DFT results

TASK run on Al_Ga+F near the a-SiO2/a-InGaZnO4 interface (model 2), depth in a-InGaZnO4 = 2.3 Å, relative to interface 1 (remark: one site in one model; shallow levels aren't counted; the passivant doesn't stay bonded at the defect; includes a wider rearrangement of the stack; its depth differs with its charge) finished: stable defect charge at E_F − E_V = 0, with E_V that of a-InGaZnO4 = 2 e, equilibrium defect charge in the n-type limit, E_F = E_C of amorphous InGaZnO4 = -1 e